Computed values

Zn and Hf co-doped wurtzite AlN (4.17% and 4.17% of cation sites, respectively), fully relaxed, single Al44Zn2Hf2N48 SQS by r2SCAN+rVV10 -> ρ 3.830 g/cm^3, effective polar phonon frequency normal to the c axis 658 cm-1, effective polar-mode frequency along the c-axis 592 cm-1
N on O's site in amorphous In-Ga-Zn oxide (In:Ga:Zn = 3:1:1), mean over sites by r2SCAN meta-GGA (remark: a learned potential made the glass; not checked against measurements, and a related check on crystals missed; a single hole may be bound too weakly) -> (0/+1) defect level below the bottom of the conduction band 0.43 eV, (-1/0) defect level below the bottom of the conduction band 0.18 eV, (0/+1) defect level above the top of the valence band 0.73 eV, (-1/0) defect level above the top of the valence band 0.98 eV
an O vacancy near the interface of amorphous HfO2 on amorphous In3GaZn2O8, 5.1 Å into the amorphous HfO2 from interface 1, total charge +2, reaction: H in the O vacancy + H on a nearby anion → the vacancy + H2 by HSE06 hybrid DFT (remark: one path at one site in one model; not checked against measurements) -> Ea,rev 0.55 eV
dissociative electron capture by gaseous MoF4(OH) to give MoF3(OH) + F⁻ by PBE0-D3(BJ)//ωB97X-D3(BJ) (remark: not checked against measurements) -> thermochemical reaction threshold ΔE(0 K) 1.00 eV
non-crystalline In-Ga oxide of metal composition In:Ga = 1:1, O atom (neighbours Ga at 1.95 Å (which has 5 O), In at 2.11 Å (6 O), In at 2.16 Å (6 O)), defect-free, melt-quenched sample 4, broadened by 1 eV, energy scale aligned to the experimental peak of ZnO by r2SCAN with a full core hole (remark: such values missed their lab check; a learned potential made the glass) -> X-ray absorption onset E_onset at the O K edge (0.25 Mb criterion) 531.61 eV, intensity-weighted mean energy of the O K-edge absorption (528–548 eV) 538.30 eV, E_peak (O K-edge XAS, peak 1 of 3) 533.9 eV, O K-edge photoabsorption peak location (no. 2 of 3) 538.3 eV, O K-edge absorption peak energy (3rd of 3 peaks) 543.5 eV
Ir(CH2CHCH2)(CO)2(ads) → Ir(CO)2(ads) + CH2CHCH2(ads) on Ir(111) by r2SCAN+rVV10//rev-vdW-DF2 (remark: the same calculation in rev-vdW-DF2 missed its lab check) -> activation energy from the adsorbed reactant 0.92 eV
SiHI* → SiI* + H* on the Ni/Si-terminated NiSi(010) surface (lattice parameters b < a < c) by rev-vdW-DF2 -> silicon-hydrogen distance in the activated complex (bond being broken) 2.44 angstrom, magnitude of the TS imaginary frequency with the slab atoms held fixed 332 cm-1, net Bader charge of the adsorbate at the transition state 0.01 e, change in forward activation energy on including zero-point energy -0.06 eV
otherwise H-covered 4H-SiC(000-1) with bilayer steps, reaction NH2* → NH2(g) (desorption of a radical) at a surface Si atom at a step's edge, a neighbouring Si bears H, 2.62 nm² cell by ωB97M-V//r2SCAN+rVV10 (remark: not checked against measurements) -> energy change on desorption 4.82 eV